c-boron monoarsenide, V_B, net spin 1 μB at charge -2 and 0 μB at charge -3
functional: r²SCAN
remark: such energies were too low in their lab check
vertical photoionization energy for electron emission from charge state -3: 0.15 eV
vertical optical emission energy, defect to valence band, charge -3 before capture: 1.22 eV

bismuth at the coincidence interface joining Cu(111) to bcc Ta(110), substituting on the most open Cu site, one solute atom per 0.78 nm², matched at 14:10 surface cells, rotated by 10.2°, Ta strained by 3.1% and -2.7%
functional: r²SCAN
remark: not checked against measurements; an idealized interface, with no sites tried inside the Ta
energy change on moving the solute from a substitutional site in bulk Cu to the segregation site: -0.64 eV